Computed values

Q: What does PBE0 give for zincblende Si0.5Ge0.5 (-0.5% (001) biaxial strain)?
A: The computed lowest direct bandgap is 3.475 eV.

Q: What does PBE0@PBE give for NbLiO2 [P6_3/mmc] (+1% (0001) biaxial strain)?
A: The computed lowest direct bandgap is 3.023 eV.

Task: estimate the HSE06@PBE result for Ge2SiN4 [Cc] (-1.5% biaxial strain in the (100) plane).
Answer: computed lowest direct bandgap 4.324 eV

Q: What does PBE0@PBE give for HfSnPb2O6 [P4/mmm]?
A: The computed lowest direct bandgap is 4.317 eV.